With LAK, we obtain for Fe7Co in Im-3m a magnetic moment of 2.65 μB/atom.

With LDA, we obtain for NiSO4 in Cmcm a magnetic moment of 0.33 μB/atom.

With PBE, we obtain for L11 NiCu in R$\bar{3}$m a magnetic moment of 0.03 μB/atom.

As measured, Sr2MnReO6 (double perovskite, P21/c) has a saturation moment per atom of 0.28 μB (4.2 K, at 5 T). With SCAN, we obtain for Sr$_2$MnReO$_6$ in Fm$\bar{3}$m (remark: doubtful) a magnetic moment of 0.18 μB/atom.

With PBE+U, we obtain for BaFe$_2$SnO$_6$ in R3 a magnetic moment of 0.00 μB/atom.

With PBEsol, we obtain for W$_2$VN$_3$ in Immm (on the lattice of Nb2VN3) a magnetic moment of 0.25 μB/atom.

Calculations on Fe3CoPd2 in P3m1 with BLYP yield a magnetic moment of 1.72 μB/atom.

Calculations on TiNiAl in Amm2 (+3% uniaxial strain along [010], other dimensions held) with LDA yield a magnetic moment of 0.12 μB/atom.

Calculations on ReAg2Cl6 in R-3 (-2.4% biaxial strain in the (0001) plane, other dimensions held) with HSE06@PBE yield a magnetic moment of 0.33 μB/atom.

Calculations on VNbO$_4$ in Cmmm with PBE yield a magnetic moment of 0.31 μB/atom.

Calculations on NbCoAl$_2$ in P4/mmm (+0.75% shear strain between [110] and [001]) with PBEsol yield a magnetic moment of 0.11 μB/atom.

With LDA, we obtain for KMnP in P4/nmm (+1.5% biaxial strain in the (001) plane) (remark: not the ground state) a magnetic moment of 0.53 μB/atom.